1. AlY4Si4 [#12]: DFT-r2SCAN single-crystal elastic constant C44 80.4 GPa, single-crystal elastic constant C55 51.6 GPa, single-crystal elastic constant C66 68.9 GPa, single-crystal elastic constant C15 0.2 GPa, single-crystal elastic constant C25 -0.1 GPa, single-crystal elastic constant C35 10.6 GPa
2. TiCuPSe5 [#2]: r²SCAN+rVV10 single-crystal elastic constant C11 100 GPa, single-crystal elastic constant C12 7.5 GPa, single-crystal elastic constant C13 12.5 GPa, single-crystal elastic constant C22 28.3 GPa, single-crystal elastic constant C23 10.1 GPa, single-crystal elastic constant C33 51.0 GPa
3. Sn2CaO5 [#63]: DFT-r2SCAN single-crystal elastic constant C44 88.1 GPa, single-crystal elastic constant C55 33.5 GPa, single-crystal elastic constant C66 29.2 GPa
4. ZnBaOSe [#63]: DFT-r2SCAN single-crystal elastic constant C44 29.3 GPa, single-crystal elastic constant C55 26.8 GPa, single-crystal elastic constant C66 47.7 GPa
5. C16H12CdN10S2 [#2]: r²SCAN+rVV10 single-crystal elastic constant C44 13.2 GPa, single-crystal elastic constant C55 6.7 GPa, single-crystal elastic constant C66 4.8 GPa, single-crystal elastic constant C14 1.4 GPa, single-crystal elastic constant C15 0.0 GPa, single-crystal elastic constant C16 -4.8 GPa
6. Sc8CuC4 [I4/m]: DFT-r2SCAN single-crystal elastic constant C16 11.5 GPa
7. MgMnAu6 [C2/m]: DFT-r2SCAN single-crystal elastic constant C46 3.2 GPa
8. ZnNi2Mg3 [#227]: DFT-r2SCAN single-crystal elastic constant C11 145 GPa, single-crystal elastic constant C12 50.1 GPa, single-crystal elastic constant C44 36.8 GPa
9. V2(PO4)3 [P-1]: r²SCAN+U single-crystal elastic constant C44 53.4 GPa, single-crystal elastic constant C55 46.6 GPa, single-crystal elastic constant C66 61.6 GPa, single-crystal elastic constant C14 -15.8 GPa, single-crystal elastic constant C15 10.3 GPa, single-crystal elastic constant C16 4.3 GPa
10. AuGeSe3 [#12]: r²SCAN+rVV10 single-crystal elastic constant C11 34.8 GPa, single-crystal elastic constant C12 13.9 GPa, single-crystal elastic constant C13 11.8 GPa, single-crystal elastic constant C22 114 GPa, single-crystal elastic constant C23 32.5 GPa, single-crystal elastic constant C33 44.2 GPa
11. Ti3Pd2In3 [Immm]: DFT-r2SCAN single-crystal elastic constant C44 70.3 GPa, single-crystal elastic constant C55 77.5 GPa, single-crystal elastic constant C66 41.9 GPa
12. ZnCuRuSc [#47]: DFT-r2SCAN single-crystal elastic constant C11 180 GPa, single-crystal elastic constant C12 133 GPa, single-crystal elastic constant C13 123 GPa, single-crystal elastic constant C22 203 GPa, single-crystal elastic constant C23 90.1 GPa, single-crystal elastic constant C33 213 GPa
13. CuNiAs [#129]: DFT-r2SCAN single-crystal elastic constant C11 187 GPa, single-crystal elastic constant C12 89.9 GPa, single-crystal elastic constant C13 112 GPa, single-crystal elastic constant C33 251 GPa, single-crystal elastic constant C44 21.2 GPa, single-crystal elastic constant C66 29.2 GPa
14. Al2Bi2SrO7 [#155]: DFT-r2SCAN single-crystal elastic constant C11 113 GPa, single-crystal elastic constant C12 66.6 GPa, single-crystal elastic constant C13 25.8 GPa, single-crystal elastic constant C33 98.4 GPa, single-crystal elastic constant C44 18.6 GPa, single-crystal elastic constant C14 3.1 GPa
15. InTlNa2Se4 [#82]: r²SCAN+rVV10 single-crystal elastic constant C16 -0.2 GPa
16. Ti2SrN3 [#71]: DFT-r2SCAN single-crystal elastic constant C44 117 GPa, single-crystal elastic constant C55 63.9 GPa, single-crystal elastic constant C66 157 GPa